Computed values

Q: What does r²SCAN+rVV10 give for a polar o-phase (Pca21) ZrO2 (111) film with 5 layers of metal ions and vacuum on both sides (polar axis ∥ c, biaxial strain ε = -1.5%, 1 × (OH⁻ on the +P face, H⁺ on the −P face) added per 44 Å² surface cell) (remark: not checked against measurements)?
A: The average net cation charge from Bader analysis in cation layer 1, counted from the face with positive bound charge is 2.65 e, the average net cation charge from Bader analysis in cation layer 2, counted from the face with positive bound charge is 2.68 e, the average net cation charge from Bader analysis in cation layer 3, counted from the face with positive bound charge is 2.68 e, the average net cation charge from Bader analysis in cation layer 4, counted from the face with positive bound charge is 2.68 e and the average net cation charge from Bader analysis in cation layer 5, counted from the face with positive bound charge is 2.65 e.

Task: estimate the r²SCAN+rVV10 result for an unsupported (100) nanosheet comprising 6 cationic layers of antipolar Pbca-Hf0.5Zr0.5O2 (uncapped, 2×1 surface supercell, Hf and Zr each occupying every other cation plane, face indexed on a 10.0 × 5.2 × 5.1 Å lattice) (remark: not checked against measurements).
Answer: ⟨q_Bader⟩ of cations in cation layer 1 (surface layer = 1, average of both faces) 2.58 e, ⟨q_Bader⟩ of cations in cation layer 2 (surface layer = 1, average of both faces) 2.66 e and ⟨q_Bader⟩ of cations in cation layer 3 (surface layer = 1, average of both faces) 2.66 e